The 99Ru Mössbauer spectrum of Ti3Ru4Zn in R-3m was studied in r²SCAN, where its average isomer shift relative to Ru metal equals -0.12 mm/s.
Within r²SCAN, recoil-free γ-ray resonance absorption by ruthenium-99 in Ti4MoRu3 in #123 is found to have an average isomer shift relative to Ru metal of 0.03 mm/s.
Within r²SCAN, recoil-free γ-ray resonance absorption by ruthenium-99 in Sc4Ru3Ag in #166 is found to have an average isomer shift relative to Ru metal of -0.13 mm/s.
Recoil-free γ-ray resonance absorption by ruthenium-99 in Nb2Ru3Pt3 in #47 was studied in r²SCAN, where its average isomer shift relative to Ru metal equals -0.16 mm/s.
Recoil-free γ-ray resonance absorption by ruthenium-99 in Ta5Ru3 in #65 was studied in r²SCAN, where its average isomer shift relative to Ru metal equals -0.01 mm/s.
Recoil-free γ-ray resonance absorption by ruthenium-99 in TaMn8Ru3 in #156 was studied in r²SCAN, where its average isomer shift relative to Ru metal equals -0.20 mm/s.
Recoil-free γ-ray resonance absorption by ruthenium-99 in Nb5CrRu4 in #123 was studied in r²SCAN, where its average isomer shift relative to Ru metal equals 0.03 mm/s.
Recoil-free γ-ray resonance absorption by ruthenium-99 in Sc6Ru5Ge in #71 was studied in r²SCAN, where its average isomer shift relative to Ru metal equals -0.11 mm/s.
Recoil-free γ-ray resonance absorption by ruthenium-99 in Mn4CoRu3 in #123 was studied in r²SCAN, where its average isomer shift relative to Ru metal equals -0.07 mm/s.
Within r²SCAN, the 99Ru Mössbauer spectrum of Gd3BiRu4O14 in R-3m is found to have an average isomer shift relative to Ru metal of -0.28 mm/s.
Recoil-free γ-ray resonance absorption by ruthenium-99 in MgNb2Ru3 in #123 was studied in r²SCAN, where its average isomer shift relative to Ru metal equals -0.09 mm/s.
Within r²SCAN, recoil-free γ-ray resonance absorption by ruthenium-99 in Zr6Ru5Al7 in #193 is found to have an average isomer shift relative to Ru metal of -0.09 mm/s.